Calculated properties

Within DFT-r2SCAN, a sheet of PbFBr (on the lattice of PbFI) is found to have a hole effective mass m$_h$* harmonically averaged over directions of 0.998 m0.
Within PET-OMat-S (machine-learned potential), tetragonal ordered Nb$_{0.8}$Ta$_{0.2}$C (I4/m) is found to have an E$_f$ of -0.55 eV atom⁻¹.
Within SevenNet-0 (machine-learned potential), tetragonal CoPt$_2$Ni$_9$ (P4/mmm) (ε_[100] = +0.8%, uniaxial) is found to have a volume per atom of 11.7 A^3/atom.
Fe2Mn (C2/m) was studied in MEAM (force field), where its volume per atom equals 12.0 A^3/atom.
monoclinic ordered Al$_2$Te$_{0.5}$Se$_{2.5}$ (C2) was studied in DFT-PBEsol (remark: without LO-TO splitting), where its maximum zone-center phonon frequency (no LO-TO splitting) equals 353 cm⁻¹.
tetragonal Pb$_4$SnS$_3$Se$_2$ (I4/mmm) was studied in N12 (remark: without LO-TO splitting), where its maximum zone-center phonon frequency (no LO-TO splitting) equals 224 cm⁻¹.
BeHg4Te5 (I-4) (+1.6% biaxial strain in the (001) plane) was studied in optPBE-vdW, where its E(ε) − E(0) equals 1.883 meV/atom and its mean in-plane normal stress in the tension-positive convention equals 0.560 GPa.
Within DFT-PBEsol, tetragonal Pd$_2$CuGa (P4/mmm) is found to have a lowest Γ-point phonon frequency excluding acoustic modes (imaginary reported as negative) of 115.8 cm⁻¹.
Within DFT-r2SCAN, trigonal Co$_8$NiIr (P3m1) is found to have a magnetic moment of 1.53 μ_B/atom.
Within DFT-HSE06, orthorhombic BaSrMgS$_2$I$_2$ (Cmcm) is found to have a density ρ of 4.360 g/cm^3, a mean distance to the closest neighbouring atom of 2.870 Å, a lattice constant a of 7.006 Å, a cell parameter along the b axis of 17.59 Å and a c of 7.012 Å.
Within Stillinger-Weber (force field), trigonal ordered Cd$_{0.5}$Zn$_{0.5}$S$_{0.25}$Se$_{0.75}$ (P3m1) is found to have a C$_{44}$ of 28.91 GPa, a Poisson's ratio (Voigt–Reuss–Hill average) of 0.276, a longitudinal acoustic velocity (polycrystalline average) of 4.529 km/s, an isotropic aggregate V$_S$ of 2.517 km/s and a Debye temperature derived from elastic moduli of 287.6 K.
trigonal ordered PtS$_{1.5}$Se$_{0.25}$Te$_{0.25}$ (P3m1) was studied in r²SCAN+rVV10, where its computed band gap equals 0.00 eV.
Within DFT-PBEsol, Ti4Rh4AsP3 (P-43m) is found to have a volume per atom of 15.7 A^3/atom.
Within HSE06+D3(BJ), trigonal Hf$_3$S$_4$SeTe (P3m1) ((0001) plane strained biaxially by +1.6%) is found to have a computed band gap of 0.00 eV.
monoclinic La$_4$H$_{11}$F (Cm) was studied in DFT (LDA) (remark: doubtful: it includes the strain energy of another functional's geometry), where its E$_f$ equals -1.00 eV atom⁻¹.
Within MACE-MPA-0+D3(BJ) (machine-learned potential), Sn2As2Se5 (P-3m1) is found to have a lowest Γ-point phonon frequency excluding acoustic modes (imaginary reported as negative) of 35.39 cm⁻¹.
Within SCAN, tetragonal Na$_2$HI (P4/mmm) is found to have a hole effective mass m$_h$* harmonically averaged over directions of 1.373 m0 and a median energy of optical transitions of 7.166 eV.
Within DFT-HSE06, monoclinic Sr$_6$TeS$_4$Se (C2/m) (at 1 GPa) is found to have a computed band gap of 2.92 eV.
Within DFT-PBEsol, Co4InSn2Sb (I4/mmm) is found to have an E$_f$ of 0.33 eV atom⁻¹.
monoclinic Cu$_2$ZnGeSTe$_3$ (Cm) ((001) plane strained biaxially by -2.4%) was studied in DFT-PBEsol, where its computed band gap equals 0.00 eV.
LuFe2CoC (P4/mmm) was studied in DFT-HSE06, where its magnetic moment equals 1.25 μ_B/atom.
Within HSE06+D3(BJ), hexagonal HfTe$_2$ (hafnium ditelluride) (P6$_3$mc) (ε$_{biax}$ = +1.6% in the (0001) plane, all other strains zero) is found to have a computed band gap of 0.28 eV.
monoclinic SnPtS$_2$Se$_2$ (Pm) was studied in SG4, where its hole effective mass m$_h$* harmonically averaged over directions equals 0.609 m0.
Within PBEsol+SOC, monoclinic Fe$_7$Co$_2$Al$_3$ (C2/m) is found to have a density of electronic states g(E) within roughly 0.4 eV on either side of the Fermi level of 0.832 states/eV per atom, a largest local spin magnetic moment μ$_{spin}$ of 2.435 μ_B, a maximum on-site orbital magnetic moment (absolute value) of 0.048 μ_B and an energy relative to the Immm ordering with 67% unlike pairs of -81.81 meV/atom.
Within DFT-r2SCAN, cubic Ag$_4$SbBi (F$\bar{4}$3m) is found to have a density ρ of 9.936 g/cm^3, a mean distance to the closest neighbouring atom of 2.986 Å, a lattice constant a of 7.987 Å and a mean distance between the antimony site and the 16 closest atoms of 3.348 Å.
orthorhombic BiMoN$_3$ (Ama2) (ε_[100] = -2%, uniaxial) was studied in DFT-r2SCAN, where its volume per atom equals 15.6 A^3/atom.
α-cristobalite silicon dioxide (P4$_1$2$_1$2) was studied in non-SCC DFTB (tight binding), where its ΔE (vs. P6222 phase) equals -1.74 meV/atom.
chalcopyrite silver aluminum diselenide (I$\bar{4}$2d) (ε_[001] = +1%, uniaxial) was studied in WC, where its E(ε) − E(0) equals 0.219 meV/atom and its tension-positive uniaxial stress equals 0.300 GPa.
Within DFT-PBEsol, tetragonal CrAu$_2$Ni (I$\bar{4}$m2) (lattice parameters set to CrPt$_2$Ni values) is found to have a computed band gap of 0.00 eV.
triclinic C$_8$H$_6$CrS$_4$ (P$\bar{1}$) was studied in GW (G0W0@r²SCAN), where its computed E$_g$ (direct) equals 3.253 eV.
monoclinic GaAl$_4$BP$_6$ (Cm) (uniaxial strain ∥ [010]: +3%, transverse dimensions constant) was studied in GFN1-xTB (tight binding), where its E(ε) − E(0) equals 7.100 meV/atom and its tension-positive uniaxial stress equals 3.684 GPa.
Within DFT-PBEsol, trigonal Ga$_6$NP$_4$As (P3m1) is found to have an E$_f$ of -0.28 eV atom⁻¹.